DFT results

Formula	Symmetry	System	Functional	Result
trigonal In2CS	P3m1	biaxially strained by -1% in the (0001) plane	PBE+D3(BJ)	energy relative to the unstrained cell 2.323 meV/atom; mean in-plane stress, positive in tension -1.809 GPa
Ge2N2O	Cmc21	-1.6% biaxial strain in the (001) plane	DFT (PBE)	energy relative to the unstrained cell 4.583 meV/atom; mean in-plane stress, positive in tension -3.150 GPa
trigonal GeBi4Te7	P-3m1	biaxially strained by +3% in the (0001) plane	GFN1-xTB (tight binding)	energy relative to the unstrained cell 7.799 meV/atom; mean in-plane stress, positive in tension 1.412 GPa
rhombohedral Sb3AsSe3	R3m	+2.4% strain applied along the [1-100] axis	DFT-LDA	energy relative to the unstrained cell 1.102 meV/atom; uniaxial stress, positive in tension 0.552 GPa
Ce3ZrO8	C2/c	+3.6% biaxial strain in the (010) plane	DFT (PBEsol)	energy relative to the unstrained cell 34.21 meV/atom; mean in-plane stress, positive in tension 10.99 GPa
cubic Ag3Pt	Pm-3m	(001)-plane biaxial strain: +2.25%, cell clamped out of plane	EAM (force field)	energy relative to the unstrained cell 13.20 meV/atom; mean in-plane stress, positive in tension 5.383 GPa
orthorhombic FeNiB	Fmmm	-1.5% strain applied along the [001] axis	MACE-MPA-0 (machine-learned potential)	energy relative to the unstrained cell 2.001 meV/atom; uniaxial stress, positive in tension -4.840 GPa
trigonal cesium scandium molybdate	P-3m1	uniaxial ε_[1-100] = +1%, ε⊥ = 0	r2SCAN meta-GGA	energy relative to the unstrained cell 0.527 meV/atom; uniaxial stress, positive in tension 0.863 GPa
monoclinic PtNi3Si4	Pm	(001)-plane biaxial strain: -1.5%, cell clamped out of plane	PET-OMat-S (machine-learned potential)	energy relative to the unstrained cell 7.527 meV/atom; mean in-plane stress, positive in tension -6.419 GPa
hexagonal LaH2F	P6/mmm	uniaxial ε_[11-20] = -3%, ε⊥ = 0	DFT (PBEsol)	energy relative to the unstrained cell 5.453 meV/atom; uniaxial stress, positive in tension -3.465 GPa
orthorhombic In2AlN3	Imm2	-2.4% strain applied along the [001] axis	DFT (PBEsol)	energy relative to the unstrained cell 2.539 meV/atom; uniaxial stress, positive in tension -2.335 GPa
orthorhombic Mo5B6	Cmmm	biaxially strained by +3% in the (001) plane	MACE-MPA-0 (machine-learned potential)	energy relative to the unstrained cell 33.30 meV/atom; mean in-plane stress, positive in tension 17.11 GPa